Calculated properties

Crystal, Symmetry, Theory, Reciprocal of the direction-averaged inverse hole effective mass [m₀]
Cd3Hg2Zn3S8, P3m1, r²SCAN, 0.407